Calculated properties

At the hybrid DFT (HSE06) level, a random solid solution of TixZr1−xS2 (x = 0.256) (space group P-3m1) shows a computed electronic band gap of 1.38 eV.
According to hybrid DFT (HSE06), a vacant Ga site in SrGa2O4 (strontium gallate) (space group P21) (Wyck. 2a, frac. coords. 0.29 0.33 0.81) has a transition level ε(−/3−) measured from the VBM of 3.14 eV and a transition level ε(−/3−) measured down from the CBM of 1.67 eV.
According to DFT (r2SCAN), the (001) surface plane of V2InO5 (space group Cmcm) (outermost layer O, subsurface VO) has a vacuum work function of 5.29 eV.
At the DFT (r2SCAN) level, the (10-1) surface plane of SrSeO3 (strontium selenite) (space group P21/m) (outermost layer Se, subsurface 2 O) shows a surface energy γ of 0.41 J m-2.